First-principles data

r2SCAN+rVV10 gives GaMe3 adsorbed on hydroxylated MgO(111), with 13.1 bridging OH per nm² (intact molecule, surface coverage 1.09 nm^-2) a shortest bond from adsorbate Ga to surface O of 2.06 Å and a largest change in Ga-C bond length on adsorption of 0.039 Å.